First-principles data

Crystal	Symmetry	Case	Method	Remark	Principal ¹¹⁹Sn hyperfine coupling constant of smallest magnitude [MHz]	Intermediate-magnitude principal value of the ¹¹⁹Sn hyperfine tensor [MHz]	A(¹¹⁹Sn) principal value (largest in magnitude) [MHz]
monoclinic hafnium dioxide	-	tin on the hafnium site paired with yttrium on the hafnium site, charge 0, spin 1/2, about C1 symmetry, nucleus: Sn with 6 O at 2.00 to 2.13 Å, part of the defect, 2.71 Å from the atom with the most spin	HSE06	the isotropic part lacks core polarization	91.6	93.9	111
rutile SnO2	P42/mnm	Bi on Sn's site, charge 0, spin 1/2, about D2h symmetry, nucleus: Sn with 6 O at 2.06 to 2.07 Å, 5.73 Å from the atom with the most spin, mean of 8 alike	HSE06	the isotropic part lacks core polarization	-40.1	-40.2	-41.1
elemental silicon	-	tin on a lattice site paired with tellurium on a lattice site, charge +1, spin 1/2, about C3v symmetry, nucleus: Sn with 3 Si at 2.51 to 2.52 Å and 1 Te at 2.83 Å, part of the defect, 4.35 Å from the atom with the most spin	HSE06	probably depends on the cell's size; the isotropic part lacks core polarization	16.0	16.0	-79.3
low quartz (silicon(IV) oxide)	-	magnesium on the silicon site paired with tin on the silicon site, charge -1, spin 1/2, about C1 symmetry, nucleus: Sn with 4 O at 1.90 to 1.93 Å, part of the defect, 1.93 Å from the atom with the most spin	HSE06	HSE06, which gave the structure, may spread the hole too far; the isotropic part lacks core polarization	438	462	482